Compound, Case, Functional, Remark, ¹¹⁹Sn isotropic hyperfine parameter [MHz], ¹¹⁹Sn dipolar hyperfine coupling T (A∥ = a_iso + 2T) [MHz]
cassiterite (SnO₂), "Mg dopant on a Sn site, charge 0, spin 1, about C2v symmetry, nucleus: Sn with 6 O at 1.99 to 2.18 Å, 2.18 Å from the atom with the most spin, mean of 2 alike", hybrid DFT (HSE06), the isotropic part lacks core polarization, 54.9, 3.04